DFT results

tetragonal Mo5Ir4Rh in P4/mmm, #123, W replacing Mo (site 2 of 3), 4% W substitution by DFT-PBEsol -> density of states within about 0.4 eV of the Fermi level 0.610 states/eV per atom
tetragonal Ge3Si2C in I-4m2, #119 by HISS -> density of states within about 0.4 eV of the Fermi level 0.008 states/eV per atom
tetragonal NiTeO in P4/nmm, #129 by DFT (r2SCAN) -> density of states within about 0.4 eV of the Fermi level 0.718 states/eV per atom
rhombohedral Ta5Nb2C7 in R-3m, #166, B replacing C (site 2 of 4), 14.3% B substitution by DFT-PBEsol -> density of states within about 0.4 eV of the Fermi level 0.324 states/eV per atom
orthorhombic Y4IrTe3 in Cmmm, #65, neutral Y on the Te site (site 1 of 2), periodic cell with 32 atoms by r2SCAN+SOC -> density of states within about 0.4 eV of the Fermi level 0.612 states/eV per atom
trigonal Ta2NbV2N5 in P3m1, #156 by DFT (r2SCAN) -> density of states within about 0.4 eV of the Fermi level 0.116 states/eV per atom
Y7RuI12 in R-3 by DFT (r2SCAN) -> density of states within about 0.4 eV of the Fermi level 0.418 states/eV per atom, spin polarisation near the Fermi level -23.43 %, largest spin moment on one atom 0.085 μB
triclinic Sc3Te2Se2 in P-1, #2, Ga replacing Sc (next to 3 Se and 3 Te), 1 out of 12 by DFT-PBEsol -> density of states within about 0.4 eV of the Fermi level 0.315 states/eV per atom
trigonal BaSr2Fe3O9 in P-3m1, #164 by hybrid DFT (HSE06) -> density of states within about 0.4 eV of the Fermi level 0.086 states/eV per atom, spin polarisation near the Fermi level 97.66 %, largest spin moment on one atom 3.673 μB, energy of mixing from BaFeO3 and SrFeO3 in the Pm-3m structure 5.734 meV/atom
trigonal Li2MgNi3H9 in P-3m1, #164 by WC -> density of states within about 0.4 eV of the Fermi level 0.135 states/eV per atom
Ni3ZnSi2 in P6/mmm, neutral Si vacancy, 36-atom cell by WC -> density of states within about 0.4 eV of the Fermi level 0.447 states/eV per atom
monoclinic Pt3Ni2CuAl6 in P2/m, #10, Au replacing Ni, 1 out of 4 by hybrid DFT (HSE06) -> density of states within about 0.4 eV of the Fermi level 0.231 states/eV per atom
trigonal Au3In4Sn2 in P-3m1, #164 by r2SCAN+SOC -> density of states within about 0.4 eV of the Fermi level 0.341 states/eV per atom
MoRu5 in P-6m2 by BLYP -> density of states within about 0.4 eV of the Fermi level 0.950 states/eV per atom
rhombohedral Sn2In3AuS8 in R3m, #160, neutral In monovacancy, periodic cell with 28 atoms by r2SCAN+D3(BJ) -> density of states within about 0.4 eV of the Fermi level 0.200 states/eV per atom
hexagonal Zr5ZnSn3 in P63/mcm, #193, Ag replacing Zn, 1 out of 4 by hybrid DFT (HSE06) -> density of states within about 0.4 eV of the Fermi level 0.580 states/eV per atom